Computed values

* Fe2BeP (Fm-3m): r2SCAN electrons per atom (filled shells, Fe 3d) 7.1, band centre from the Fermi level (filled shells, Fe 3d) -1.87 eV, electrons per atom (filled shells, P 3p) 3.3, band centre from the Fermi level (filled shells, P 3p) -6.27 eV
* C13H10O3 (P-1): r²SCAN+rVV10 electrons per atom (filled shells, C 2p) 2.6, band centre from the valence band top (filled shells, C 2p) -5.14 eV, electrons per atom (filled shells, H 1s) 0.7, band centre from the valence band top (filled shells, H 1s) -5.51 eV, electrons per atom (filled shells, O 2p) 4.2, band centre from the valence band top (filled shells, O 2p) -4.83 eV
* Na3Sr3SbAs2 (P-62m): r²SCAN+rVV10 electrons per atom (filled shells, Sb 5s) 1.7, band centre from the valence band top (filled shells, Sb 5s) -8.29 eV, electrons per atom (filled shells, Sb 5p) 4.9, band centre from the valence band top (filled shells, Sb 5p) -1.36 eV, electrons per atom (filled shells, As 4s) 1.8, band centre from the valence band top (filled shells, As 4s) -9.30 eV
* Dy2PmTl3S6 (C2/m, No. 12): r²SCAN+rVV10 electrons per atom (filled shells, Tl 6s) 1.9, band centre from the valence band top (filled shells, Tl 6s) -4.58 eV, electrons per atom (filled shells, Tl 6p) 0.9, electrons per atom (filled shells, Pm 5d) 1.8, electrons per atom (filled shells, Dy 5d) 1.8, electrons per atom (filled shells, S 3p) 4.7
* TiNbSb (I4/mmm): r2SCAN electrons per atom (filled shells, Sb 5p) 3.7, band centre from the Fermi level (filled shells, Sb 5p) -3.85 eV
* ZrBeSr2S5 (Cmc21, No. 36): r2SCAN electrons per atom (filled shells, Zr 4d) 2.5, electrons per atom (filled shells, S 3p) 5.0, band centre from the valence band top (filled shells, S 3p) -2.02 eV
* GaAg3Ca4 (P4/mmm, No. 123): r2SCAN electrons per atom (filled shells, Ag 4d) 9.9, band centre from the Fermi level (filled shells, Ag 4d) -4.97 eV, electrons per atom (filled shells, Ga 4s) 1.7, band centre from the Fermi level (filled shells, Ga 4s) -5.78 eV, electrons per atom (filled shells, Ga 4p) 3.0, band centre from the Fermi level (filled shells, Ga 4p) -1.32 eV
* ScYTe2 (R-3m, No. 166): r²SCAN+rVV10 electrons per atom (filled shells, Y 4d) 2.3, electrons per atom (filled shells, Sc 3d) 2.0, band centre from the Fermi level (filled shells, Sc 3d) -2.72 eV, electrons per atom (filled shells, Te 5s) 1.6, band centre from the Fermi level (filled shells, Te 5s) -13.00 eV, electrons per atom (filled shells, Te 5p) 4.6
* FeKBr3 (Pnma, No. 62): r²SCAN+U+rVV10 electrons per atom (filled shells, K 3p) 6.0, band centre from the valence band top (filled shells, K 3p) -12.34 eV, electrons per atom (filled shells, Fe 3d) 6.2, band centre from the valence band top (filled shells, Fe 3d) -3.43 eV, electrons per atom (filled shells, Br 4p) 5.6, band centre from the valence band top (filled shells, Br 4p) -1.83 eV
* SrIn2TiF8 (P2/m): r²SCAN+U+rVV10 electrons per atom (filled shells, F 2p) 5.6, band centre from the valence band top (filled shells, F 2p) -5.08 eV
* Ca2Fe2Si5O15H (P-1, No. 2): r²SCAN+U electrons per atom (filled shells, Fe 3d) 5.9, band centre from the valence band top (filled shells, Fe 3d) -5.32 eV, electrons per atom (filled shells, H 1s) 0.3, band centre from the valence band top (filled shells, H 1s) -8.94 eV, electrons per atom (filled shells, Si 3p) 0.9, band centre from the valence band top (filled shells, Si 3p) -6.62 eV
* PbCdYb2 (Fm-3m, No. 225): r2SCAN electrons per atom (filled shells, Yb 5d) 1.8, band centre from the Fermi level (filled shells, Yb 5d) -3.05 eV, electrons per atom (filled shells, Yb 4f) 13.8, band centre from the Fermi level (filled shells, Yb 4f) -0.46 eV, electrons per atom (filled shells, Cd 4d) 9.9, band centre from the Fermi level (filled shells, Cd 4d) -9.42 eV